Computed values

ωB97M-V//ωB97X-D3(BJ) predicts that the gas-phase dissociative electron attachment e⁻ + Hf(OMe)4 → Hf(OMe)3 + OCH3⁻ (remark: not checked against measurements) has a thermochemical threshold energy at 0 K of 3.62 eV. ωB97M-V//ωB97X-D3(BJ) predicts that the gas-phase dissociative electron attachment e⁻ + GaMe2(SiMe3) → GaMe(SiMe3)⁻ + CH3 (remark: not checked against measurements) has a thermochemical threshold energy at 0 K of 2.02 eV. ωB97M-V//ωB97X-D3(BJ) predicts that the gas-phase dissociative ionization e⁻ + BMe(OEt) → BMe⁺ + OEt + 2 e⁻ (remark: not checked against measurements; a structure keeps a stray imaginary mode) has a thermochemical threshold energy at 0 K of 13.30 eV. r²SCAN-D4//ωB97X-D3(BJ) gives the gas-phase reaction e + CClBrI2 → CClBrI + I⁺ + 2e a thermochemical threshold energy at 0 K of 11.78 eV. PBE0-D3(BJ)//ωB97X-D3(BJ) predicts that dissociative electron attachment to gas-phase C2F2 yielding CF⁻ + CF (parent molecule: difluoroacetylene) (remark: not checked against measurements) has a thermochemical threshold energy at 0 K of 4.50 eV. ωB97M-V//ωB97X-D3(BJ) gives neutral loss of OH on electron ionization of gaseous Te(OH)2 (products: Te(OH)⁺ + OH + 2 e⁻) (remark: not checked against measurements) a thermochemical threshold energy at 0 K of 11.43 eV. r²SCAN-D4//ωB97X-D3(BJ) gives MnCl(CO)2⁻ formation from gaseous MnCl(CO)3 by electron-induced dipolar dissociation with loss of CO⁺ (remark: not checked against measurements; the double hybrid and the other functionals disagree; a ground state's spin is unsure) a thermochemical threshold energy at 0 K of 13.45 eV. r²SCAN-D4//ωB97X-D3(BJ) predicts that the gas-phase ion-pair formation e⁻ + SiMe(NCO) → Si(NCO)⁺ + CH3⁻ + e⁻ (remark: not checked against measurements) has a thermochemical threshold energy at 0 K of 10.10 eV. B2GP-PLYP-D3(BJ)//ωB97X-D3(BJ) predicts that the gas-phase ion-pair formation e⁻ + GeCl2(PMe3) → GeCl2⁻ + PMe3⁺ + e⁻ (remark: not checked against measurements) has a thermochemical threshold energy at 0 K of 7.48 eV. ωB97M-V//ωB97X-D3(BJ) gives the electron-induced dipolar dissociation of gaseous SiHFClBr into F⁻ and SiHClBr⁺ (remark: not checked against measurements) a thermochemical threshold energy at 0 K of 10.87 eV. r²SCAN-D4//ωB97X-D3(BJ) predicts that the cleavage of gaseous (InF3)2 into the monomer anion InF3⁻ and a neutral InF3 monomer upon electron capture (remark: not checked against measurements) has a thermochemical threshold energy at 0 K of -0.44 eV. CCSD(T)//ωB97X-D3(BJ) predicts that the gas-phase reaction e + CoHCl2 → CoHCl + Cl⁺ + 2e (remark: not checked against measurements; spin-contaminated) has a thermochemical threshold energy at 0 K of 15.71 eV. B2GP-PLYP-D3(BJ)//ωB97X-D3(BJ) gives Br atom elimination from TeHBr upon gas-phase electron capture to leave the TeH⁻ anion (remark: not checked against measurements) a thermochemical threshold energy at 0 K of 0.05 eV. ωB97M-V//ωB97X-D3(BJ) predicts that H atom elimination from (CH2SiH3)2 upon gas-phase electron capture to leave the SiH3CH2CH2SiH2⁻ anion (parent molecule: 1,4-disilabutane) (remark: not checked against measurements) has a thermochemical threshold energy at 0 K of 2.48 eV. ωB97M-V//ωB97X-D3(BJ) predicts that the capture of a free electron by vapor-phase FeH2(CO) with dissociation to FeH2⁻ + CO (remark: not checked against measurements; a ground state's spin is unsure) has a thermochemical threshold energy at 0 K of -0.72 eV. PBE0-D3(BJ)//ωB97X-D3(BJ) predicts that the gas-phase ion-pair formation e⁻ + SeCl(OEt) → Se(OEt)⁺ + Cl⁻ + e⁻ (remark: not checked against measurements) has a thermochemical threshold energy at 0 K of 7.66 eV. r²SCAN-D4//ωB97X-D3(BJ) predicts that the gas-phase dissociative electron attachment e⁻ + CF3CH=CF2 → CF2=CH + CF3⁻ (parent molecule: 1,1,3,3,3-pentafluoropropene) (remark: not checked against measurements) has a thermochemical threshold energy at 0 K of 2.93 eV. B2GP-PLYP-D3(BJ)//ωB97X-D3(BJ) gives the gas-phase ion-pair formation e⁻ + ZrCl2(OtBu) → ZrCl(OtBu)⁺ + Cl⁻ + e⁻ (remark: not checked against measurements) a thermochemical threshold energy at 0 K of 8.12 eV. B2GP-PLYP-D3(BJ)//ωB97X-D3(BJ) predicts that Br⁻ formation from gas-phase IrBr by electron attachment with loss of atomic Ir (remark: not checked against measurements) has a thermochemical threshold energy at 0 K of -0.21 eV. r²SCAN-D4//ωB97X-D3(BJ) gives the gas-phase dissociative ionization e⁻ + W(tBu)F5 → W(tBu)F4⁺ + F + 2 e⁻ (remark: not checked against measurements) a thermochemical threshold energy at 0 K of 12.10 eV. CCSD(T)//ωB97X-D3(BJ) predicts that the gas-phase electron–SF3 collision process yielding the SF2⁺ fragment ion, a neutral F atom and 2 free electrons (remark: not checked against measurements) has a thermochemical threshold energy at 0 K of 12.37 eV. r²SCAN-D4//ωB97X-D3(BJ) predicts that the gas-phase dissociative electron attachment e⁻ + MoCl(CO) → Mo(CO)⁻ + Cl (remark: not checked against measurements; a ground state's spin is unsure) has a thermochemical threshold energy at 0 K of 4.04 eV. r²SCAN-D4//ωB97X-D3(BJ) predicts that the gas-phase ion-pair formation e⁻ + Hguan → guan⁺ (rearranged) + H⁻ + e⁻ (parent molecule: N,N'-diisopropyl-N'',N''-dimethylguanidine, guan: the neutral radical of the N,N'-diisopropyl-2-dimethylamidoguanidinato ligand) (remark: not checked against measurements) has a thermochemical threshold energy at 0 K of 8.76 eV. PBE0-D3(BJ)//ωB97X-D3(BJ) gives the gas-phase dissociative electron attachment e⁻ + GaMe2(vinyl) → GaMe2⁻ + C2H3 (remark: not checked against measurements) a thermochemical threshold energy at 0 K of 2.61 eV. r²SCAN-D4//ωB97X-D3(BJ) gives the gas-phase ion-pair formation e⁻ + ZnCp2 → ZnCp⁺ + Cp⁻ + e⁻ (remark: not checked against measurements) a thermochemical threshold energy at 0 K of 8.44 eV. ωB97M-V//ωB97X-D3(BJ) gives the gas-phase dissociative electron attachment e⁻ + InFI2 → InI2 + F⁻ (remark: not checked against measurements) a thermochemical threshold energy at 0 K of 1.13 eV. ωB97M-V//ωB97X-D3(BJ) predicts that the gas-phase electron–GaCl2Br collision process yielding the GaClBr⁺ fragment ion, a neutral Cl atom and 2 free electrons (remark: not checked against measurements) has a thermochemical threshold energy at 0 K of 12.04 eV. CCSD(T)//ωB97X-D3(BJ) gives dissociative electron attachment to gas-phase Ca(allyl) yielding allyl⁻ and Ca (remark: not checked against measurements) a thermochemical threshold energy at 0 K of 1.06 eV. ωB97M-V//ωB97X-D3(BJ) gives the gas-phase dissociative electron attachment e⁻ + CoCl2(NMe3) → CoCl2⁻ + NMe3 (remark: not checked against measurements) a thermochemical threshold energy at 0 K of -1.23 eV. ωB97M-V//ωB97X-D3(BJ) gives the gas-phase dissociative ionization e⁻ + CH2FCHF → CH2FCF + H⁺ + 2 e⁻ (parent molecule: 1,2-difluoroethyl radical) (remark: not checked against measurements) a thermochemical threshold energy at 0 K of 17.20 eV. CCSD(T)//ωB97X-D3(BJ) gives the capture of a free electron by vapor-phase CF3OCHF2 with dissociation to CF3O⁻ + CHF2 (parent molecule: difluoromethyl trifluoromethyl ether) (remark: not checked against measurements) a thermochemical threshold energy at 0 K of 0.06 eV. CCSD(T)//ωB97X-D3(BJ) gives the gas-phase dissociative electron attachment e⁻ + Si(iPr)F2 → SiF2⁻ + iPr (remark: not checked against measurements) a thermochemical threshold energy at 0 K of 1.22 eV.